Computed values

crystal  case  theory  shortest centre–ligand Bi–Br bond distance [angstrom]  maximum Bi–Br distance (central atom to ligand) [angstrom]  smallest ∠(Br–Bi–Br) [deg]  widest angle at bismuth between two Bi–Br bonds [deg]
gaseous BiBr3⁻  doublet, anion of: bismuth tribromide  ωB97X-D3(BJ)  2.633  2.796  103  154